We ran r2SCAN+U on LiCrV(PO4)2F2 (space group P1) and found that its mean spins with what they induce (Cr) is 3 μB and its mean spins with what they induce (V) is 1 μB.
We ran r2SCAN meta-GGA on Ta5Ga2Al intermetallic (space group I4/mcm, no. 140) and found that its interband ε2 (0.5 eV) is 77, its interband ε2 (0.75 eV) is 48, its interband ε2 (1 eV) is 31, its interband ε2 (1.25 eV) is 25, its interband ε2 (1.5 eV) is 26 and its interband ε2 (2 eV) is 21.
When BGdIrN (space group P4/nmm, no. 129) is calculated with r2SCAN meta-GGA, the volume is 13 Å³ per atom.
When the potassium lead neptunium bromide KPb2NpBr8 (space group P2/m, no. 10) is calculated with r2SCAN+rVV10, the volume is 37 Å³ per atom.